First-principles data

clean ruthenium (10$\bar{1}$0) surface, full inhibitor layer of (dimethylamino)trimethylsilane (bound by SiMe3(NMe2) → SiC5H14N* + ½ H2), inhibitor coverage 2.2 nm⁻² (molecules), 0.92 nm² cell / r²SCAN+rVV10 / average C-Ru bond length to the surface: 2.13 Å / average N-Ru bond length to the surface: 2.24 Å / mean Bader charge of the largest adsorbed fragment of a molecule: -0.31 e / change in surface dipole moment per simulation cell from the uninhibited surface (positive when its positive end faces outward): 0.74 e Å